Simulation summary

| Crystal | Symmetry | Case | Method | Remark | Result |
|---|---|---|---|---|---|
| Sn2ZrTiO6 | #99 | - | DFT-LDA | - | hole eff. mass (directional harmonic avg.) 0.450 m_0 |
| ordered inverse spinel Mg2TiO4 | - | -3% biaxial strain in the (001) plane | AM05 | - | hole eff. mass (directional harmonic avg.) 1.832 m_0; strain energy Es 13.15 meV per atom; direction-averaged in-plane stress σip (positive for tension) -6.573 GPa |
| tetragonal ZnF2 | - | -3% uniaxial strain along [001] | GGA-PBEsol | doubtful | hole eff. mass (directional harmonic avg.) 1.652 m_0 |
| YAl3O6 | R3 | - | GGA-PBEsol | doubtful | hole eff. mass (directional harmonic avg.) 1.033 m_0 |
| WMoTe4 | - | ultrathin sheet, -0.8% biaxial strain in its plane | PW91 | - | hole eff. mass (directional harmonic avg.) 0.556 m_0; strain energy Es 1.738 meV per atom; average in-plane stress σ2D (+ tensile, − compressive) -0.855 N/m |
| Cd2TeSe | P-4m2 | - | mBJ | - | hole eff. mass (directional harmonic avg.) 0.348 m_0 |
| ScYAl2O6 | P4/mmm | - | GGA-PBE | - | hole eff. mass (directional harmonic avg.) 0.706 m_0 |
| Y2Sc2InN5 | #1 | P1 order with 63% unlike pairs | MS2 | - | hole eff. mass (directional harmonic avg.) 0.594 m_0 |
| Cu3TaAs2I2 | #35 | - | r²SCAN | - | hole eff. mass (directional harmonic avg.) 0.437 m_0 |
| La3Al3N2O6 | #8 | +2.4% uniaxial strain along [001] | r2SCAN+D3(BJ) | doubtful | hole eff. mass (directional harmonic avg.) 4.161 m_0 |
| K2BiCPO7 | #11 | +4.5% uniaxial strain along [100], other dimensions held | GGA-PBEsol | doubtful | hole eff. mass (directional harmonic avg.) 1.520 m_0 |
| Sb2SeTe2 | - | ultrathin sheet, +3% uniaxial strain along a shortest lattice vector, other dimensions held | GGA-PBEsol | - | hole eff. mass (directional harmonic avg.) 0.426 m_0 |
| Li2BaTa2O7 | #139 | +0.75% uniaxial strain along [110] | vdW-DF-cx | - | hole eff. mass (directional harmonic avg.) 1.401 m_0 |
| B2AlAs3 | #44 | - | GGA-PBEsol | - | hole eff. mass (directional harmonic avg.) 0.242 m_0; G_VRH 76.84 GPa; VRH Young's modulus 186.7 GPa; VRH Poisson's ratio 0.214; theoretical Vickers hardness (Hv, empirical model) 11.60 GPa |
| ScGaN2 | #10 | - | GGA-PBEsol | - | hole eff. mass (directional harmonic avg.) 0.508 m_0 |
| WMoS3Se | #156 | -3% uniaxial strain along [1-100] | GFN1-xTB (tight binding) | - | hole eff. mass (directional harmonic avg.) 0.834 m_0; strain energy Es 8.796 meV per atom; uniaxial stress (+ tensile, − compressive) -5.439 GPa |